Computed values

According to RPBE//rev-vdW-DF2, the dissociation of adsorbed BCl into adsorbed B and Cl on Ru(0001) (remark: not checked against measurements) has a reaction energy at infinite separation of the adsorbed species of -0.01 eV.
At the HSE06-D3(BJ)//r²SCAN+rVV10 with a CCSD(T) cluster correction level, the reaction H* + H* → H2(g) (recombinative desorption) at the two atoms of the upper terrace's last dimer (Si-H and Si-H) on Si(001)-(2×1):H with rebonded SB steps (lateral cell area of 4.73 nm²) (remark: not checked against measurements; a bare dimer is flat rather than buckled in some state) shows a pre-desorption reaction energy (to adsorbed products) of 1.99 eV.
At the RPBE//rev-vdW-DF2 level, the reaction Ru(Cp)* → Ru(cyclo[CCHCHCHCH])* + H* on Al-terminated RuAl(100) (remark: this method puts whole depositions too far uphill) shows a reaction energy at infinite separation of the adsorbed species of 1.12 eV.
At the rev-vdW-DF2 level, the splitting of CH2NH* into CH2* and NH* on the NiSi2(111) surface with silicon as the outermost layer (remark: not checked against measurements) shows a reaction energy at infinite separation of the adsorbed species of 0.48 eV.
According to r²SCAN+rVV10//rev-vdW-DF2, the dissociation of adsorbed Al(CH3)BrCl into adsorbed Al(CH3)Cl and Br on the Al/Sc-terminated Al3Sc(111) surface (remark: this method puts whole depositions too far uphill) has a reaction energy at infinite separation of the adsorbed species of -0.22 eV.
At the RPBE//rev-vdW-DF2 level, the reaction Co(cyclo[CCHCHCHCH])(Cp)* → Co(Cp)* + cyclo[CCHCHCHCH]* on Al/Co-terminated CoAl(110) (remark: this method puts whole depositions too far uphill; may include the slab's own magnetism) shows a reaction energy at infinite separation of the adsorbed species of 0.37 eV.
According to r²SCAN+rVV10, the reaction HfCl4 → HfCl3* + Cl* at a full inhibitor layer of butanethiol (bound by BuSH → C4H9S* + H*; 0.7 per nm²) on SiO2 (amorphous, dried, strained exposed Si, 1.4 free OH/nm²) (slab cell with a surface area of 1.45 nm²) (remark: not checked against measurements; one patch of a glass that a learned potential made; the slab has a lower form) has a reaction energy before product desorption, relative to the separated reactants of -1.21 eV.
At the r²SCAN+rVV10//rev-vdW-DF2 level, the dissociation of adsorbed WOBr2 into adsorbed WBr2 and O on W(110) (remark: this method puts whole depositions too far uphill) shows a reaction energy at infinite separation of the adsorbed species of -0.96 eV.